gaseous TeEt2, name: diethyltellurium
functional: CCSD(T)//ωB97X-D3(BJ)
remark: not checked against measurements
vertical ionization energy: 7.68 eV
adiabatic ionization energy: 7.65 eV

gaseous Ru(CO)2(N2), name: dicarbonyl(dinitrogen)ruthenium
functional: CCSD(T)//ωB97X-D3(BJ)
remark: not checked against measurements
vertical ionization energy: 7.49 eV
adiabatic ionization energy: 7.41 eV
vertical electron affinity: 1.21 eV
adiabatic electron affinity: 1.49 eV
anion vertical detachment energy: 1.69 eV

gaseous Ga(SiMe3)Cl2, name: dichloro(trimethylsilyl)gallium
functional: r2SCAN-D4//ωB97X-D3(BJ)
remark: not checked against measurements
vertical ionization energy: 9.25 eV
adiabatic ionization energy: 8.58 eV
vertical electron affinity: 0.37 eV
adiabatic electron affinity: 1.27 eV
anion vertical detachment energy: 2.24 eV

gaseous TiMeCl3, name: trichloro(methyl)titanium
functional: PBE0-D3(BJ)//ωB97X-D3(BJ)
remark: not checked against measurements
vertical ionization energy: 10.69 eV
adiabatic ionization energy: 9.79 eV
vertical electron affinity: 1.73 eV
adiabatic electron affinity: 2.25 eV
anion vertical detachment energy: 2.68 eV

gaseous InH2Me, name: dihydrido(methyl)indium
functional: CCSD(T)//ωB97X-D3(BJ)
remark: not checked against measurements
vertical ionization energy: 9.82 eV
adiabatic ionization energy: 8.75 eV
vertical electron affinity: 0.11 eV
adiabatic electron affinity: 0.43 eV
anion vertical detachment energy: 1.05 eV

gaseous SiOF, name: fluorooxosilicon
functional: ωB97M-V//ωB97X-D3(BJ)
remark: not checked against measurements
vertical ionization energy: 10.91 eV
vertical electron affinity: 2.67 eV
adiabatic electron affinity: 2.99 eV
anion vertical detachment energy: 3.26 eV

gaseous AlF3(OMe2), name: (dimethyl ether)trifluoroaluminium
functional: CCSD(T)//ωB97X-D3(BJ)
remark: not checked against measurements
vertical ionization energy: 12.70 eV
adiabatic ionization energy (the cation is in loosely held pieces): 11.14 eV

gaseous MoO2I, name: iododioxomolybdenum
functional: r2SCAN-D4//ωB97X-D3(BJ)
remark: not checked against measurements
vertical ionization energy: 9.07 eV
adiabatic ionization energy: 8.85 eV
adiabatic electron affinity: 2.53 eV